Calculated properties

[CHGNet 0.3.0 (machine-learned potential)] AlVO4 (F-43m), +2% biaxial strain in the (001) plane, other dimensions held: energy relative to the unstrained cell = 8.769 meV/atom, mean in-plane stress, positive in tension = 3.146 GPa
[r²SCAN] Li2TlAlSe4 (I-4), -1% biaxial strain in the (001) plane: energy relative to the unstrained cell = 0.573 meV/atom, mean in-plane stress, positive in tension = -0.370 GPa
[PBEsol+D3(BJ)] ordered Mg₀.₅Cd₀.₅S (R3m), -1.5% (0001) biaxial strain: energy relative to the unstrained cell = 3.111 meV/atom, mean in-plane stress, positive in tension = -1.466 GPa
[r²SCAN] β-gallia, -4.5% biaxial strain in (001), no Poisson relaxation: energy relative to the unstrained cell = 59.47 meV/atom, mean in-plane stress, positive in tension = -20.73 GPa
[rVV10] ordered W₀.₂₅Mo₀.₇₅Te₂ (Imm2), +3% biaxial strain in (010), no Poisson relaxation: energy relative to the unstrained cell = 20.35 meV/atom, mean in-plane stress, positive in tension = 3.842 GPa
[PET-OMAD-S (machine-learned potential)] zinc-blende indium monophosphide, shear strain of +2.4% between the [110] and [001] directions: energy relative to the unstrained cell = 2.029 meV/atom, shear stress = 1.045 GPa
[r2SCAN+SOC] Al₂As₃In₂Sb (P4̄m2), +0.75% strain applied along the [001] axis: energy relative to the unstrained cell = 0.270 meV/atom, uniaxial stress, positive in tension = 0.434 GPa
[SevenNet-l3i5 (machine-learned potential)] ordered Sc₀.₅In₀.₅N (P4̄m2), +1.5% strain applied along the [001] axis: energy relative to the unstrained cell = 0.793 meV/atom, uniaxial stress, positive in tension = 1.133 GPa
[EAM (force field)] L12 FeNi₃ (Pm3̄m), -2% strain applied along the [110] axis: energy relative to the unstrained cell = 2.886 meV/atom, uniaxial stress, positive in tension = -4.356 GPa
[HSE] In₃Pd₂ (P3̄m1), +1.2% strain applied along the [0001] axis (remark: doubtful): energy relative to the unstrained cell = 1.490 meV/atom
[r²SCAN] ordered Sr₀.₅Ca₀.₅S (P4/mmm), +3% (001) biaxial strain: energy relative to the unstrained cell = 17.41 meV/atom, mean in-plane stress, positive in tension = 3.485 GPa
[GGA-PBEsol] Bi₂Se₃ (bismuth triselenide) (P2₁/m), -3% (100) biaxial strain: energy relative to the unstrained cell = 10.84 meV/atom, mean in-plane stress, positive in tension = -1.923 GPa